Task: estimate the ωB97M-V//ωB97X-D3(BJ) result for gaseous Y(MeCp) (name: (methylcyclopentadienyl)yttrium).
Answer: Y 4d contribution to the orbital occupied by the extra electron at the optimized anion geometry 67 %, C 2p contribution to the orbital occupied by the extra electron at the optimized anion geometry 16 %, proportion of the additional electron's orbital in the relaxed negative ion not described by the free atoms' occupied shells 17 % and rms radius of the anion orbital holding the extra electron after geometry relaxation 1.9 Å

Task: estimate the ωB97M-V//ωB97X-D3(BJ) result for gaseous Y(SH) (name: (sulfanyl)yttrium).
Answer: Y 4d contribution to the orbital occupied by the extra electron at the optimized anion geometry 76 %, proportion of the additional electron's orbital in the relaxed negative ion not described by the free atoms' occupied shells 21 % and rms radius of the anion orbital holding the extra electron after geometry relaxation 1.9 Å